MoSeS (P-6m2), substitutional fluorine on the sulfur site; r2SCAN+rVV10 with HSE06 band edges; transition level ε(+/0) measured from the VBM: 0.33 eV; transition level ε(+/0) measured down from the CBM: 0.65 eV
Ba₂P₂TeO₉ (P-1), barium on the tellurium site; r2SCAN with HSE06 band edges; N_unpaired (q = -1): 1; N_unpaired (q = -2): 0.00
Ti₄CN₃ (R-3m), (01-18)-oriented surface, terminated by Ti₄CN₃ over Ti₄CN₃; r²SCAN; N surface-atom displacement along the outward normal, referenced to the slab center: 0.03 Å; Ti surface-atom displacement along the outward normal, referenced to the slab center: -0.11 Å; C surface-atom displacement along the outward normal, referenced to the slab center: 0.07 Å
CaCuSF (P4/nmm), substitutional oxygen on the fluorine site; HSE06; transition level ε(0/-) measured from the VBM: 0.11 eV; transition level ε(0/-) measured down from the CBM: 2.79 eV